Mo₂(OH)Cl₅ (space group Pm, no. 6) / HSE06+D3 / theoretical band gap: 2.95 eV
Ba2YCuO4 (space group P4/mmm) / r2SCAN meta-GGA / mass per unit volume: 5.31 g/cc / crystal binding energy relative to isolated atoms: 5.64 eV atom⁻¹
AlTaO₄ (space group I4₁md, no. 109) / r2SCAN meta-GGA / magnetization M: 0.00 μB per atom
GeSi2O6 (space group C2) / r2SCAN meta-GGA / mass per unit volume: 3.21 g/cc / decomposition energy (negative if stable): 25 meV/atom / crystal binding energy relative to isolated atoms: 5.96 eV atom⁻¹
CsRhSn2S6 (space group P-31m) / DFT (PBE) / theoretical direct band gap: 1.86 eV
Li₂LuYO₄ (space group P2₁, no. 4) / HSE06 hybrid DFT / magnetization M: 0.00 μB per atom
Cs₂MnCrO₄ (space group I-4, no. 82) / r2SCAN meta-GGA / maximum atomic magnetic moment μ_max: 3.82 Bohr magnetons / μ_0M_s: 0.23 T / magnetic energy difference ΔE = E_other − E_FM (lowest-energy other order): 9 meV per magnetic atom
K2SiH6 (space group Fm-3m) / DFT (PBE) / theoretical band gap: 2.02 eV
CsLuCd₃Te₅ (space group R3m, no. 160) / r2SCAN meta-GGA / formation energy per atom: -0.96 eV atom⁻¹
CsNa2BO3 (space group Pmmn) / r2SCAN meta-GGA / formation energy per atom: -2.13 eV atom⁻¹
CrICl₂ (space group C2/m, no. 12) / r2SCAN+U / theoretical direct band gap: 1.93 eV
MgNiO(SO₄) (space group C2/c, no. 15) / r2SCAN+U / maximum atomic magnetic moment μ_max: 1.70 Bohr magnetons / μ_0M_s: 0.00 T / magnetic energy difference ΔE = E_other − E_FM (lowest-energy other order): -2.3 meV per magnetic atom